DFT results

[scalar-relativistic r2SCAN] magnesium–phosphorus neutral-atom pair in isolation, lowest electronic state found, spin-unrestricted: spin-squared expectation value ⟨S²⟩ at 0.125 Å = 3.75, spin-squared expectation value ⟨S²⟩ at 0.15 Å = 3.75, spin-squared expectation value ⟨S²⟩ at 0.2 Å = 0.75, spin-squared expectation value ⟨S²⟩ at 0.25 Å = 0.75, spin-squared expectation value ⟨S²⟩ at 0.3 Å = 0.80, spin-squared expectation value ⟨S²⟩ at 0.35 Å = 1.48